First-principles data

compound, symmetry, functional, result
Mg2Cr3TiS8, R-3m, r2SCAN, rms vibrational amplitude of magnesium along a single axis at T = 298 K 0.098 Å; rms vibrational amplitude of chromium along a single axis at T = 298 K 0.087 Å; rms vibrational amplitude of titanium along a single axis at T = 298 K 0.094 Å; rms vibrational amplitude of sulfur along a single axis at T = 298 K 0.094 Å
Bi2Ag4O5, Pnna, r2SCAN, rms vibrational amplitude of silver along a single axis at T = 298 K 0.129 Å; rms vibrational amplitude of bismuth along a single axis at T = 298 K 0.105 Å; rms vibrational amplitude of oxygen along a single axis at T = 298 K 0.126 Å
Mg6HfS8, Fm-3m, r2SCAN, rms vibrational amplitude of magnesium along a single axis at T = 298 K 0.100 Å; rms vibrational amplitude of hafnium along a single axis at T = 298 K 0.087 Å; rms vibrational amplitude of sulfur along a single axis at T = 298 K 0.084 Å
RuErSr2O6 double perovskite, -, r2SCAN, rms vibrational amplitude of strontium along a single axis at T = 298 K 0.087 Å; rms vibrational amplitude of erbium along a single axis at T = 298 K 0.060 Å; rms vibrational amplitude of ruthenium along a single axis at T = 298 K 0.053 Å; rms vibrational amplitude of oxygen along a single axis at T = 298 K 0.089 Å